First-principles data

crystal	system	method	remark	thermochemical threshold energy at 0 K [eV]
dissociative electron capture by gaseous MoCl4I to give MoCl3I⁻ and atomic chlorine	-	r2SCAN-D4//ωB97X-D3(BJ)	not checked against measurements	-0.49
the gas-phase dissociative electron attachment e⁻ + W(tBu)Cl5 → WCl5⁻ + tBu	-	B2GP-PLYP-D3(BJ)//ωB97X-D3(BJ)	not checked against measurements	-2.39
gas-phase dissociative electron attachment e⁻ + EtCHO → CH2CH2CHO + H⁻	parent molecule: propanal	PBE0-D3(BJ)//ωB97X-D3(BJ)	not checked against measurements	3.57
dissociative electron capture by gaseous GaFCl to give GaF + Cl⁻	-	r2SCAN-D4//ωB97X-D3(BJ)	not checked against measurements	-1.49
I⁺ fragment ion production via e⁻ + SeHI → SeH + I⁺ + 2e⁻ in the gas phase	-	ωB97M-V//ωB97X-D3(BJ)	not checked against measurements	11.92
gas-phase dissociative electron attachment e⁻ + ZnEtCl → ZnEt + Cl⁻	-	B2GP-PLYP-D3(BJ)//ωB97X-D3(BJ)	not checked against measurements	1.06
gas-phase DEA channel Ir(PF3)3 + e⁻ → Ir(PF3)2 + PF3⁻	-	ωB97M-V//ωB97X-D3(BJ)	not checked against measurements	2.24
BeI⁺ + I + 2e⁻ channel in electron ionization of gaseous BeI2	-	CCSD(T)//ωB97X-D3(BJ)	not checked against measurements	12.22